Crystal; Case; Functional; Remark; q (stable for all E_F in the 1L-MoS2 gap) [e]
Al2=O• dangling bond near the a-Al2O3/1L MoS2 interface; z = 0.9 Å into amorphous Al2O3, with z = 0 at interface 2; TASK; "one site in one model; shallow levels aren't counted; a metastable neutral radical may be missing"; -1